[harmonic transition-state theory on optB88-vdW//rev-vdW-DF2] formation of Ti(CH3)Cl2* and an adsorbed chlorine atom from Ti(CH3)Cl3* on silicon-terminated C49-type TiSi2(021) (Miller indices for a < c < b) (remark: the same calculation in rev-vdW-DF2 missed its lab check on barriers; DFT didn't follow the whole path): log10 k_f(200 °C) in s⁻¹ = 10.8, log10 k_f(300 °C) in s⁻¹ = 11.0, log10 k_f(400 °C) in s⁻¹ = 11.2, log₁₀ of the surface reaction probability per collision from the gas phase at 300 °C = -0.7
[HSE06] alpha-quartz silica, substitutional Ir impurity at the Si site (Ir_Si), charge -3, spin 1, about C1 symmetry, nucleus: O with 2 Si at 1.61 Å, 3.37 Å from the atom with the most spin (remark: the ground state is unsure): oxygen-17 hyperfine interaction tensor eigenvalue closest to zero = -3.81 MHz, ¹⁷O HFC principal value A_ii (second largest in magnitude) = -3.83 MHz, ¹⁷O principal hyperfine coupling constant (largest in magnitude) = -6.16 MHz, core spin-polarisation contribution to A_iso(¹⁷O) = 0.35 MHz
[HSE06] BN in F-43m, C on B's site next to a vacancy of B, in its lowest form at each charge (remark: not checked against measurements): ΔE_f (q = -2, E_F = E_VBM) at a hydrostatic volume change ΔV/V_0 = -1.5% = 44 meV, ΔE_f (q = -2, E_F = E_VBM) at a hydrostatic volume change ΔV/V_0 = +1.5% = -56 meV, change in defect formation energy at -2% biaxial strain in the (001) plane, most favorable orientation, charge state -2, Fermi level at the VBM = -189 meV, change in defect formation energy at +2% biaxial strain in the (001) plane, most favorable orientation, charge state -2, Fermi level at the VBM = -574 meV, change in defect formation energy at -1% strain under uniaxial stress along [110] for charge state -2, most favorable orientation, Fermi level at the VBM = -94 meV, change in defect formation energy at +1% strain under uniaxial stress along [110] for charge state -2, most favorable orientation, Fermi level at the VBM = -152 meV
[optB88-vdW//rev-vdW-DF2] adsorption system SiH2OC(CH3)(CHC(CH3)(O)) on iridium (211) (remark: the same calculation in rev-vdW-DF2 missed its lab check; a pose with a barely broken bond is lower; some starts fell apart, so it may be short-lived): formation energy referenced to gas-phase CH4, H2O, SiH4 and H2 = 1.32 eV
[binary-encounter-Bethe (BEB) theory on Hartree-Fock orbitals with an ωB97M-V threshold] gaseous Ge(OMe)2, name: dimethoxogermanium (remark: not checked against measurements): total electron-impact ionization cross section at 10 eV = 0.0413 Å², total electron-impact ionization cross section at 12 eV = 0.370 Å², total electron-impact ionization cross section at 15 eV = 1.41 Å², total electron-impact ionization cross section at 20 eV = 3.67 Å², total electron-impact ionization cross section at 30 eV = 7.39 Å², total electron-impact ionization cross section at 50 eV = 10.7 Å²
[HSE06] N-incorporated SiO2 on Si(001), added Se atom (bonded to 2 Si at 2.22 Å with an angle of 105°; 2.1 Å into the amorphous SiO2 from the interface) at an N dangling bond (backed by two Si) with Se in place of the N (charge 0; 2.1 Å into the amorphous SiO2 from the interface) in a stack (remark: one small model of the interface): ground-state Se partial charge from intrinsic atomic orbitals = -0.36 e
[r²SCAN with semicore states] amorphous phase of In-Ga-Zn-O with 5:1:6 cation stoichiometry, O atom (bonded to 2 In and 2 Zn at 1.89 to 2.57 Å), melt-quench model no. 4, without defects (remark: such values missed their lab check; a learned potential made the glass): electric quadrupole coupling constant C_Q of the O-17 nucleus = -2.30 MHz
[ωB97M-V//ωB97X-D3(BJ)] gas-phase ion-pair formation e⁻ + Ru(MeCp) → Ru⁺ + MeCp⁻ + e⁻ (remark: not checked against measurements; unsure, as CCSD(T) disagrees; an atom's spin-orbit lowering may be too small): 0 K thermochemical limit for the reaction = 8.53 eV
[HSE06 (relaxed in HSE06)] a-In2O3 with interstitial H, Δμ = 0 relative to ½H2, E_F = CBM, sample 3 with 180 atoms (remark: a learned potential made the glass; not checked against measurements; includes a lasting rearrangement of the glass): formation energy of the charge -1 defect at its most stable site as an OH group with two electrons trapped alongside = -0.42 eV
[RPBE on r²SCAN geometries] clean (111)-oriented platinum surface, one impact of a neutral 6.8 eV Xe atom, incident at 30° from the normal, on a line that passes 0.41 Å from Pt at the top and 0.81 Å from Pt 2.3 Å below the top, slab at 0 K, at the moment of the greatest force on the projectile (remark: not checked against measurements; one trajectory, not a mean): E_pot relative to the resting slab plus the isolated projectile = 5.18 eV
[HSE06] 4H-silicon carbide, vacancy–As complex (v_Si–As_Si), 4H polytype, charge -1, spin 1, on the quasi-cubic site of Si and the quasi-cubic site of Si, about C1 symmetry, nucleus: C with 3 Si at 1.83 to 1.84 Å, with the most spin: principal ¹³C hyperfine coupling constant of smallest magnitude = 31.2 MHz, ¹³C hyperfine principal value A_2 (intermediate in magnitude) = 32.1 MHz, A(¹³C) principal value (largest in magnitude) = 119 MHz, core-polarization contribution to the ¹³C isotropic hyperfine coupling constant = -33.5 MHz
[ωB97M-V/C-PCM//B3LYP-D4] F⁻-mediated splitting of SiHF2-GeH3 (SiGe model cluster) at its Si–Ge bond under aqueous conditions, 3 added explicit waters, c(etchant) = 1 mol/L, along the associative path (remark: this method missed its lab check): G_rel of the reactant complex (RC) at 25 °C, with the infinitely separated reactants set to zero = 28.9 kJ mol⁻¹, G_rel of the 1st intermediate (adduct, T = 25 °C, referenced to separated reactants) = -20.5 kJ mol⁻¹, G_rel of intermediate 2 (adduct, 25 °C, reference: reactants at infinite separation) = 6.2 kJ mol⁻¹, free energy at 25 °C of the third activated complex (cleavage of the Si-Ge bond) with the separated reactants taken as zero = 22.4 kJ mol⁻¹, ΔG(INT3) vs. separated reactants (bond broken, new group on the center, 25 °C) = -1.0 kJ mol⁻¹, Gibbs energy ΔG of the post-reactive complex relative to the reactants at infinite separation (25 °C) = -120.8 kJ mol⁻¹
[RPBE//rev-vdW-DF2] the reaction BCl2* → BCl* + Cl* on Ru(0001) precovered with 23.6 B per nm², 1.02 nm² cell (remark: the surface itself rearranges; the layer has a lower arrangement that the search missed; the barrier may be too high, as the path starts above the reactants' lowest state; the layer rearranges into a lower form than its reference; the search may have missed a lower arrangement of the layer): E_a,rev (from separately adsorbed products) = 1.52 eV
[HSE06 (relaxed in HSE06)] O vacancy in amorphous In–Ga–Zn–O with a cation ratio In:Ga:Zn of 1:2:1, sample-averaged, Fermi level at the conduction band minimum (n-type limit), ½O2 reference (remark: a learned potential made the glass; not checked against measurements): E_f + E_m (lowest formation energy, long-range migration barrier), q = +2 = 4.02 eV
[r²SCAN+rVV10] ZrCl4 on bare alpha-MoO3(010), molecularly adsorbed at 0.77 per nm²: Bader charge on the adsorbate (net, positive for electron loss) = 0.06 e, adsorption-induced vacuum level shift = 0.47 eV
[r²SCAN+rVV10] 5-atom Ag cluster on the TiN(111) surface terminated with a monolayer of O substituting for the next N layer, energetically best arrangement flat on the substrate (remark: the flat form may be barely stable, or a saddle; an idealized termination; the flat form isn't level): smallest Ag-Ag separation within the cluster = 2.65 Å, nearest-neighbor distance to a surface O atom = 2.53 Å, Bader charge transfer from the cluster to the support (positive when the cluster loses electrons) = 1.06 e, Hirshfeld-partitioned net spin moment on the supported cluster = 0.0 μ_B, cluster–substrate binding energy excluding the relaxation of the detached cluster (positive = bound) = 2.92 eV